monoclinic ordered Zn0.75Cd0.25Se0.25S0.5Te0.25 in Cm
functional: SOGGA
remark: doubtful: it includes the strain energy of another functional's geometry
energy of mixing from Zn4SeS2Te and Cd4SeS2Te in the Cm structure: -13.97 meV/atom

monoclinic ordered Zn0.25Cd0.75Se0.25S0.5Te0.25 in Cm
functional: SOGGA
remark: doubtful: it includes the strain energy of another functional's geometry
energy of mixing from Zn4SeS2Te and Cd4SeS2Te in the Cm structure: 25.37 meV/atom